Calculations on an O vacancy near the interface of amorphous Al2O3 on the (001) surface of bixbyite In2O3 (5.1 Å into the amorphous Al2O3 from interface 2, at a site bonded to 3 Al, Fermi level at the VBM of bixbyite In2O3, against O2 molecules) with DFT-r2SCAN (remark: one site in one model; not checked against measurements) yield a formation energy (charge +1) of 4.08 eV and a formation energy (charge 0) of 7.06 eV. Calculations on CHCHCCH(O)CH2CHCC on Rh(100) with r²SCAN+rVV10//rev-vdW-DF2 (remark: the same calculation in rev-vdW-DF2 missed its lab check) yield a formation energy (against CH4(g), H2O(g) and H2(g)) of 8.35 eV. Calculations on an H interstitial near the interface of pseudomorphic Al0.5Ga0.5N with GaN(0001) (2.6 Å into the Al0.5Ga0.5N from interface 2, the N face, (000-1), of GaN against Al0.5Ga0.5N, bonded to 1 Ga + 1 N at charge +1, bonded to 1 Al + 2 Ga at charge -1, Fermi level at the VBM of GaN, against H2 molecules) with HISS (remark: one site in one model; not checked against measurements) yield a formation energy (charge +1) of -1.03 eV, a formation energy (charge 0) of 3.10 eV and a formation energy (charge -1) of 5.25 eV. Calculations on O-precovered Ru(10-15) (8.9 O per nm²) with adsorbed CHC (1.35 nm² cell) with r²SCAN+rVV10//rev-vdW-DF2 (remark: the same calculation in rev-vdW-DF2 missed its lab check on clean surfaces; the layer rearranges into a higher form than its reference, and a lower one may exist; the search may have missed a lower arrangement of the layer) yield a formation energy (against CH4(g) and H2(g)) of 2.82 eV and a change in adsorption energy from the clean surface (positive if weaker) of 1.37 eV.